Calculated properties

According to PBE+D3(BJ), SnSSe in P6₃mc (-0.75% biaxial strain parallel to (0001)) has an energy relative to the unstrained cell of 1.188 meV/atom and a mean in-plane stress, positive in tension of -1.031 GPa.
According to SevenNet-0 (machine-learned potential), Ge₃Si₁₁ in Imm2 (uniaxial [100] strain of +1.5%) has an energy relative to the unstrained cell of 1.593 meV/atom and a uniaxial stress, positive in tension of 1.618 GPa.
At the PET-OMat-S (machine-learned potential) level, HfVO4 in I-4m2 (-1% biaxial strain in the (001) plane) shows an energy relative to the unstrained cell of 2.165 meV/atom and a mean in-plane stress, positive in tension of -2.949 GPa.
According to LDA, a 2D form of CaCl₂ (-3% in-plane uniaxial strain perpendicular to the shortest lattice vector) has an energy relative to the unstrained cell of 3.248 meV/atom and a uniaxial stress, positive in tension of -0.762 N/m.
According to GGA-PBEsol, a 2D form of Mg₂H₂O₃ (biaxial in-plane strain ε = +1.5%) has an energy relative to the unstrained cell of 2.562 meV/atom and a mean in-plane stress, positive in tension of 2.686 N/m.
At the MACE-MPA-0 (machine-learned potential) level, AlB₄N₄P in R3m (+0.75% biaxial strain parallel to (0001)) shows an energy relative to the unstrained cell of 1.327 meV/atom and a mean in-plane stress, positive in tension of 3.574 GPa.
At the r²SCAN level, a 2D form of ordered In₀.₅Ga₀.₅S (biaxial in-plane strain ε = -1%) shows an energy relative to the unstrained cell of 2.280 meV/atom and a mean in-plane stress, positive in tension of -1.040 N/m.
At the PET-OMat-S (machine-learned potential) level, TiTa₂NbO₈ in Immm (+3% uniaxial deformation along [100], cell otherwise fixed) shows an energy relative to the unstrained cell of 8.661 meV/atom and a uniaxial stress, positive in tension of 7.668 GPa.
At the LDA level, InGa₂AlSb₄ in Pmm2 (-0.8% biaxial strain parallel to (001)) shows an energy relative to the unstrained cell of 0.969 meV/atom and a mean in-plane stress, positive in tension of -0.662 GPa.
According to MACE-MPA-0 (machine-learned potential), Lu₂Si₂O₇ in Fd3̄m (+1% uniaxial deformation along [110], cell otherwise fixed) has an energy relative to the unstrained cell of 1.126 meV/atom and a uniaxial stress, positive in tension of 3.595 GPa.
At the r²SCAN level, chalcopyrite ZnGeAs₂ (+4.5% biaxial strain parallel to (001)) shows an energy relative to the unstrained cell of 28.74 meV/atom and a mean in-plane stress, positive in tension of 4.264 GPa.
At the GGA-PBE level, B1 NaF (uniaxial [110] strain of -1%) shows an energy relative to the unstrained cell of 0.460 meV/atom and a uniaxial stress, positive in tension of -0.717 GPa.